{"formula": "LiI", "sg": "P63mc", "case": "-0.75% biaxial strain in the (0001) plane", "xc": "PBE", "hole eff. mass (directional harmonic avg.) [m_e]": 0.908}
{"formula": "Pb2SSe", "sg": "No. 160", "xc": "PBE", "hole eff. mass (directional harmonic avg.) [m_e]": 0.616}
{"formula": "LuCuNBr", "sg": "P3m1", "xc": "PBEsol", "remark": "doubtful", "hole eff. mass (directional harmonic avg.) [m_e]": 2.072}
{"formula": "Al2Ga2AsP3", "sg": "No. 42", "case": "+2% uniaxial deformation along [010]", "xc": "rSCAN", "hole eff. mass (directional harmonic avg.) [m_e]": 0.267}